According to r²SCAN, ZrAuGa (F-43m) has a static relative permittivity of 22. According to r²SCAN, PtK2As2 (Cmcm, orthorhombic) has a static relative permittivity of 13. At the r²SCAN level, layered lithium cobaltate shows a static relative permittivity of 13.